formula	space group	case	functional	remark	3D migration barrier [eV]	highest saddle-point energy for solute jumps, relative to the most stable solute–vacancy pair [eV]
RuSi	Pm$\bar{3}$m	vacancy-mediated Re diffusion, on the Ru sublattice, in a pair with one Ru vacancy	optB86b-vdW on r2SCAN geometries	not checked against measurements; activation energies built on it missed their lab check	4.16	4.16